DFT results

We ran r2SCAN+rVV10 on an isolated slab with 5 metal-atom layers built from bulk P21/c Hf₀.₅Zr₀.₅O₂ in the (1̄11) orientation (Hf and Zr ordered on alternate planes, bare slab biaxially strained by -3%) (remark: not checked against measurements) and found that its magnitude of the vacuum-level step across the film is 0.12 eV.
We ran r2SCAN+rVV10 on a free-standing (-111) film of 5 cation layers cut from monoclinic (P21/c) HfO2 (with 1 HF taken up on each face per 44 Å² cell) (remark: not checked against measurements; sensitive to the arrangement of H) and found that its magnitude of the vacuum-level step across the film is 0.00 eV and its Δ(E_vac − E_VBM) relative to the bare film (bulk VBM, mean of the two faces) is -0.40 eV.
When a freestanding (100)-oriented film of TiO₂ in the α-PbO₂ structure (Pbcn, 6 cation layers thick) (indexing cell 4.5 Å × 5.5 Å × 4.9 Å, H₂O uptake of 1 per 27 Å² per side) is calculated with r2SCAN on r2SCAN+rVV10 geometries (remark: not checked against measurements; sensitive to the arrangement of H), the magnitude of the vacuum-level step across the film is 0.00 eV.
We ran r2SCAN on r2SCAN+rVV10 geometries on an isolated (0001)-oriented La₂O₃ film with 4 cation layers, taken from the hexagonal P-3m1 structure (orientation referred to a 3.9 Å × 3.9 Å × 6.1 Å cell, 2×2 periodic cell, after adsorption of 3 HCl per 53 Å² on each face) (remark: not checked against measurements; the film left that phase as it relaxed, and what it became depends on the search; the phase may yet survive in DFT; sensitive to the arrangement of H) and found that its magnitude of the vacuum-level step across the film is 0.10 eV.